First-principles data

According to r2SCAN+SOC, a Hf_Ti center in TiNb2Mo5 (No. 139) (1 in 4) (remark: doubtful: it includes the strain energy of another functional's geometry) has a ΔE_sub of 0.29 eV.
At the HSE06 hybrid DFT level, an In_Sn center (site 2 of 5) in Sn5Ge8Si (No. 8) (1 in 15) shows a ΔE_sub of 0.44 eV.
At the DFT (PBEsol) level, an Ag_Nb center (5-fold site) in tetragonal Nb4N3 (1 in 20) shows a ΔE_sub of 3.55 eV.
According to SOGGA11, a B_N center in BaCo2N2 (No. 140) (1 in 12) has a ΔE_sub of 0.93 eV.
At the MACE-MPA-0 (machine-learned potential) level, a Sb_Sn center (next to 2 Ge and 2 Sn) in ordered Si0.5Ge0.25Sn0.25 (No. 25) (1 in 8) shows a ΔE_sub of 0.06 eV.
According to r2SCAN meta-GGA, a Sn_Sc center in Sc6MoO12 (No. 148) (1 in 18) has a ΔE_sub of 5.75 eV.
At the r2SCAN+D3(BJ)+SOC level, Al substituting for Sn (site 3 of 3) in TiSn3S4Se4 (Pm) (1 in 6) (remark: doubtful: it includes the strain energy of another functional's geometry) shows a ΔE_sub of -0.72 eV.
According to PET-OMat-S+D3(BJ) (machine-learned potential), Cl substituting for Se (next to 1 Mg and 3 Zn) in MgZnSe2 (P3m1) (1 in 18) has a ΔE_sub of 0.16 eV.